{"formula": "La2Ge2VN5", "sg": "P2_12_12_1", "xc": "r²SCAN", "ΔHf [eV per atom]": -1.0}
{"formula": "BaSi(PO4)2", "sg": "C2/m", "xc": "r²SCAN+rVV10", "ΔHf [eV per atom]": -2.9}
{"formula": "Cr4OF14", "sg": "C2/m", "xc": "r²SCAN+U+rVV10", "ΔHf [eV per atom]": -2.6}
{"formula": "antimony arsenide", "sg": "P2/m", "xc": "r²SCAN+rVV10", "ΔHf [eV per atom]": 0.0}
{"formula": "CaRu2Se5", "sg": "P-1", "xc": "r²SCAN", "ΔHf [eV per atom]": -0.8}
{"formula": "NiIn2O5", "sg": "Pnma", "xc": "r²SCAN+U", "ΔHf [eV per atom]": -1.4}
{"formula": "CuAuO(SeO3)", "sg": "P-1", "xc": "r²SCAN+rVV10", "ΔHf [eV per atom]": -0.6}
{"formula": "BaVSe4", "sg": "Pna21", "xc": "r²SCAN", "ΔHf [eV per atom]": -1.2}
{"formula": "palladium ditelluride", "sg": "R-3m", "xc": "r²SCAN", "ΔHf [eV per atom]": -0.3, "measured": "PdTe2 (P-3m1): formation enthalpy -75.75 kJ/mol (298.15 K, solution calorimetry)"}
{"formula": "Li2Ti2VN5", "sg": "P-1", "xc": "r²SCAN", "ΔHf [eV per atom]": -1.4}
{"formula": "TiCu4As2P2", "sg": "I4/mmm", "xc": "r²SCAN+rVV10", "ΔHf [eV per atom]": -0.1}
{"formula": "VCu2Zn", "sg": "I4/mmm", "xc": "r²SCAN", "ΔHf [eV per atom]": -0.1}
{"formula": "barium titanium trisulfide", "sg": "Cc", "xc": "r²SCANh", "ΔHf [eV per atom]": -2.0}
{"formula": "Re4Mn", "sg": "R-3m", "xc": "r²SCAN", "ΔHf [eV per atom]": 0.0}
{"formula": "Ga5P3Se2S", "sg": "Pmm2", "xc": "r²SCAN", "ΔHf [eV per atom]": -0.6}
{"formula": "FeV2O5", "sg": "P-1", "xc": "r²SCAN+U", "ΔHf [eV per atom]": -2.2}